Calculated properties

hybrid DFT (HSE06) gives a Rh-on-Ga substitution (Rh$_\text{Ga}$) in beta-gallium oxide (charge +1, spin 1/2, on the Ga site with 6 O at a mean 2.00 Å, about Cs symmetry, nucleus: Ga with 6 O at 1.92 to 2.13 Å, 3.12 Å from the atom with the most spin, mean of 2 alike) (remark: the isotropic part lacks core polarization) a principal value of A(⁶⁹Ga) closest to zero of 10.8 MHz, an intermediate-magnitude principal value of the ⁶⁹Ga hyperfine tensor of 11.1 MHz and a ⁶⁹Ga principal hyperfine coupling constant (largest in magnitude) of 14.2 MHz.
hybrid DFT (HSE06) predicts that Li on Ga's site next to Mn on Ga's site in wurtzite GaN [P63mc] (charge +1, spin 1/2, about Cs symmetry, nucleus: Ga with 4 N at 1.92 to 2.03 Å, 3.2 Å from the atom with the most spin, mean of 2 alike) (remark: the ground state is unsure; may not be the lowest state of this charge; may be spin-contaminated; the isotropic part lacks core polarization) has a principal value of A(⁶⁹Ga) closest to zero of 48.7 MHz, an intermediate-magnitude principal value of the ⁶⁹Ga hyperfine tensor of 49.1 MHz and a ⁶⁹Ga principal hyperfine coupling constant (largest in magnitude) of 60.2 MHz.
hybrid DFT (HSE06) predicts that O on P's site next to interstitial H in zinc-blende GaP [F-43m] (charge +1, spin 1/2, about Cs symmetry, nucleus: Ga with 1 H at 2.19 Å and 3 P at 2.33 to 2.34 Å, with the most spin) (remark: this charge is never the stable one; the isotropic part lacks core polarization) has a principal value of A(⁶⁹Ga) closest to zero of 671 MHz, an intermediate-magnitude principal value of the ⁶⁹Ga hyperfine tensor of 672 MHz and a ⁶⁹Ga principal hyperfine coupling constant (largest in magnitude) of 975 MHz.